According to transition-state theory on r²SCAN+rVV10, the reaction RuEt(CO)2* + H2 → RuH(CO)2* + C2H6 on methylated amorphous SiO2 (a model of SiOCH), with 2.8 Si-CH3 and 1.4 OH per nm², carrying the product of O-H* + RuCpEt(CO)2 → O-RuEt(CO)2* + CpH (1.45 nm² cell, gas at 10 Pa) (remark: not checked against measurements; one patch of a glass that a learned potential made; the adsorbed molecule has a nearly broken bond; the slab may have a lower form) has a log10 of the net rate per site in s⁻¹, ignoring competing reactions (150 °C) of 1.5, a log10 of the net rate per site in s⁻¹, ignoring competing reactions (250 °C) of 1.5, a log10 of the net rate per site in s⁻¹, ignoring competing reactions (350 °C) of 1.6 and a log10 of the net rate per site in s⁻¹, ignoring competing reactions (450 °C) of 1.6.